DFT results

C16H13N3O4 (space group P-1) by r2SCAN+rVV10 => mean electron effective mass 29.00 electron masses